DFT results

SevenNet-l3i5 (machine-learned potential) gives V_{Ti}^{×} in Zr2TiC2 (C2/m) (30-site supercell, all Δμ = 0 relative to the elemental phases) a defect formation energy of 3.8 eV. vdW-DF2 predicts that a neutral O vacancy (site 2 of 3) in BaGaP2O8 (C2/m) (36-atom cell, from the pure elements) (remark: doubtful: it includes the strain energy of another functional's geometry) has a defect formation energy of 0.4 eV. DFT-r2SCAN gives TlCdBr3 (001) (Pnma) (film thickness 15.2 Å) an electron affinity of 3.2 eV. DFT-r2SCAN gives a (10-10) film of Y2RhGa3 (about 14 Å thick (on the ordered crystal's own axes), with In for the outermost Ga) a density of states within about 0.2 eV of the Fermi level of 0.403 states/eV per atom. DFT-r2SCAN predicts that Ir substituting for Rh (next to 12 Rh) in TaRh7 (Fm-3m) (1 in 28) has a density of states within about 0.4 eV of the Fermi level of 0.977 states/eV per atom. optPBE-vdW gives Y8Ti (101) (I4/mmm) (film thickness 8.8 Å) a density of states within about 0.2 eV of the Fermi level of 1.823 states/eV per atom. DFT-PBEsol predicts that monoclinic Cu2SiS3 (010) (film thickness 5.5 Å) has a surface energy of 0.4 J/m2. DFT-r2SCAN predicts that Mg_{Rh}^{×} in Mg4Rh2Ag3 (P-3m1) (periodic cell with 36 atoms) has a mean outward shift of the defect site's first shell of neighbours of 0.060 Å and a largest shift of a host atom of 0.217 Å. SevenNet-l3i5 (machine-learned potential) predicts that V_{Al}^{×} (site 1 of 3) in La2Au3AgAl4 (P-4m2) (30-site supercell, all Δμ = 0 relative to the elemental phases) has a defect formation energy of 1.6 eV. DFT-r2SCAN predicts that Ir substituting for Co in UCoGa5 (P4/mmm) (1 in 4) has a lattice constant a of 4.231 Å, a lattice constant c of 6.639 Å, a mean distance from the doped site to its 8 nearest neighbours of 2.538 Å and a change in volume per atom of 1.544 %. r2SCAN+D3(BJ)-ATM predicts that V_{Al}^{×} in CdAl2Te4 (P-42m) (28-site supercell, all Δμ = 0 relative to the elemental phases) has a defect formation energy of 3.0 eV. DFT (LDA) gives a sheet of La2SeSTe4 (Amm2) (2 layers) (remark: doubtful: the differences between the cells may be largely numerical noise or rounding) a work function of 5.1 eV. r2SCAN+SOC gives Au3Ag2 (110) (I4/mmm) (film thickness 8.1 Å) (remark: doubtful) a density of states within about 0.2 eV of the Fermi level of 0.264 states/eV per atom. PBEsol+D3 gives KCdFBr2 (P21/m) (remark: doubtful) a hole mass (harmonic mean over directions) of 1.072 m_e. DFT (LDA) gives Al_{Hg} (site 4 of 4) in Hg4Zn3Te7 (Cm) (1/12 substitution) (remark: doubtful: it includes the strain energy of another functional's geometry) a substitution energy of -0.1 eV. DFT-PBEsol predicts that V_{Nb}^{×} (site 1 of 3) in Nb3Mo5CN7 (Pm) (periodic cell with 32 atoms) has a density of states within about 0.4 eV of the Fermi level of 0.311 states/eV per atom.